{"formula": "amorphous InGaZnO4 (cooled at 3 K/ps)", "case": "O atom (bonded to 2 In and 1 Ga at 1.81 to 2.12 Å), defect-free, quenched sample 1", "xc": "r2SCAN with semicore states", "remark": "such values missed their lab check; a learned potential made the glass", "¹⁷O quadrupolar coupling constant C_Q [MHz]": 4.90}